First-principles data

formula & space group & system & theory & remark & surface formation energy [J/m2] \\
\hline
antifluorite K2PtCl6 & Fm-3m & (110) surface, 3.4 Å film & PET-OMat-S (machine-learned potential) & - & 0.10 \\
Co2GaAl2 & P3m1 & (11-20) surface, 6.0 Å film & PBEsol & - & 1.91 \\
cubic Sr2CoH6(1 1 1) slab & Fm-3m & 12.9 Å film & LDA & doubtful: it includes the strain energy of another functional's geometry & 0.73 \\
TaW & P2/m & (010) surface, 6.8 Å film & PBEsol & - & 3.18 \\